First-principles data

Crystal, Symmetry, System, Method, Remark, Result
Ni4Zn, -, "(110) film, about 12 Å thick ({210} on the underlying cubic axes)", HSE06, -, calculated VBM–CBM gap 0.00 eV
Co₄FeNi₇(0 0 1) surface, P-1, 12.0 Å thick, HSE03, doubtful: it includes the strain energy of another functional's geometry, surface energy σ 1.65 J/m2
Al₃Cu₂, P-3m1, "scandium incorporated on the copper sublattice, 1/18 substitution", r2SCAN, -, a 4.141 Å; lattice parameter c 5.059 Å; mean dopant-site bond length (CN = 11) 2.738 Å; relative variation of the volume per atom 3.307 %
CMoNZr, P3, "niobium incorporated on the zirconium sublattice (3-fold site), 1/9 substitution", HSE06, -, electronic density of states near the Fermi level (within about 0.4 eV) 0.311 states/eV per atom
FePt₂, I4/mmm, -, rVV10, -, electronic density of states near the Fermi level (within about 0.2 eV) 0.814 states/eV per atom; mean Fermi velocity ⟨vF⟩ 4.674 10⁵ m/s; spin polarization near the Fermi level -13.18 %; largest atomic spin magnetic moment 2.875 μB
C₆Ta₅W, C2/m, "germanium incorporated on the carbon sublattice (next to 4 Ta and 2 W), 1/18 substitution", r2SCAN, -, electronic density of states near the Fermi level (within about 0.4 eV) 0.338 states/eV per atom
CaLa₂Se₄, P2/m, "neutral calcium-on-lanthanum antisite defect (site 1 of 2), relative to the pure elements, supercell of 28 atoms", r2SCAN+D3(BJ)-ATM, doubtful: it includes the strain energy of another functional's geometry, E_f 2.12 eV
Au₂Cu₁₃, P-1, "silver incorporated on the gold sublattice, 1/4 substitution", LDA, doubtful: it includes the strain energy of another functional's geometry, substitutional energy 0.37 eV
Ir₃LaMg₃Y₂, Amm2, -, r2SCAN+SOC, -, electronic density of states near the Fermi level (within about 0.2 eV) 0.487 states/eV per atom
Ga₂O₆SnZn, P-3m1, "neutral tin-on-zinc antisite defect, relative to the pure elements, supercell of 40 atoms", HSE06, doubtful: it includes the strain energy of another functional's geometry, E_f 0.51 eV
Ge₂SSb₄Te₇, Pm, "two-dimensional crystal, 1 ML", MS1, doubtful: it includes the strain energy of another functional's geometry, heat of formation -0.07 eV per atom
NbNi, P4/nmm, -, r2SCAN+rVV10, -, calculated VBM–CBM gap 0.00 eV
Rh₃Ti₅, P4/mmm, "hafnium incorporated on the titanium sublattice (site 1 of 3), 1/20 substitution", r2SCAN-L, doubtful: it includes the strain energy of another functional's geometry, substitutional energy -0.04 eV
Ge₂InKO₆(0 0 1) surface, C2/c, 8.2 Å thick, HISS, doubtful: it includes the strain energy of another functional's geometry, surface energy σ 1.26 J/m2
ordered In₀.₇₅Ga₀.₂₅N, R-3m, "neutral gallium-on-indium antisite defect (site 2 of 2), relative to the pure elements, supercell of 32 atoms", HSE06, doubtful: it includes the strain energy of another functional's geometry, E_f -0.23 eV
Se₂Y₃, R-3c, -, r2SCAN+D3(BJ)-ATM, -, calculated VBM–CBM gap 0.00 eV
CrN₃TiZr(1 1 0) surface, I4mm, 6.5 Å thick, HSE06, -, electronic density of states near the Fermi level (within about 0.2 eV) 0.098 states/eV per atom; spin polarization near the Fermi level -29.25 %; largest atomic spin magnetic moment 3.140 μB
ordered AlP₀.₈₇₅As₀.₁₂₅, Amm2, "gallium incorporated on the aluminum sublattice (site 6 of 6), 1/16 substitution", PET-OMat-S+D3(BJ) (machine-learned potential), -, substitutional energy 0.36 eV
Ge₂Mo₂Ru₃Si₃, P2/m, "neutral vacant silicon site (next to 2 Ge, 2 Mo, 6 Ru and 4 Si), relative to the pure elements, supercell of 30 atoms", HSE06, doubtful: it includes the strain energy of another functional's geometry, E_f 1.21 eV
Mo2SSeTe2, -, "neutral Se vacancy in a sheet, 36-atom cell", N12-SX, -, calculated largest spacing between adjacent energy levels near the Fermi level 1.383 eV; calculated energy of the lowest unoccupied state relative to the highest occupied state 1.383 eV
Al₃MnSi₂Y₃, P-62m, -, PBEsol, not the ground state, lowest zone-centre optic mode frequency (negative when imaginary) 130.7 cm-1
O₈V₂Zn₃, Cmce, "tungsten incorporated on the zinc sublattice (site 2 of 2), 1/6 substitution", HSE06, doubtful: it includes the strain energy of another functional's geometry, substitutional energy 1.09 eV
TaNbRu4Rh2, Pmm2, "neutral Ru vacancy (site 1 of 4), 32-atom cell", r2SCAN, -, electronic density of states near the Fermi level (within about 0.4 eV) 0.929 states/eV per atom
Al₂NbO₉Sr₃, P-3m1, -, HSE06, -, elastic modulus C33 335.2 GPa; elastic modulus C44 95.20 GPa; isotropic Poisson ratio (VRH) 0.268
MoRh₂Ti₃(1 1 0) surface, P4/mmm, 4.4 Å thick, HSE06, -, workfunction 4.27 eV
C₆Nb₃V₂W, Pm, "molybdenum incorporated on the niobium sublattice (site 3 of 3), 1/6 substitution", PBEsol, -, substitutional energy 1.33 eV
Rh₅W₄Zn(1 0 1) surface, P4/mmm, 8.2 Å thick, HSE06, -, calculated VBM–CBM gap 0.00 eV
Au₃Cu₇(1 0 0) surface, C2/m, 13.3 Å thick, r2SCAN+SOC, -, calculated VBM–CBM gap 0.00 eV
PbS₂Sn, R-3m, -, PBEsol+U, -, calculated energy of the lowest unoccupied state relative to the highest occupied state 0.000 eV
CaSe₆Sn₄, -, "thin film exposing the (100) face, slab thickness of about 9 Å, surface indexed in the ordered cell", r2SCAN, -, workfunction 4.89 eV
ordered Hf₀.₅Ti₀.₅I₃, P-31m, "neutral vacant iodine site, relative to the pure elements, supercell of 24 atoms", MACE-MPA-0 (machine-learned potential), doubtful: it includes the strain energy of another functional's geometry, E_f 2.46 eV
CaY2Te3, P-3m1, "neutral Te-on-Ca antisite, 24-atom cell, from the pure elements", HSE06, doubtful: it includes the strain energy of another functional's geometry, E_f 2.27 eV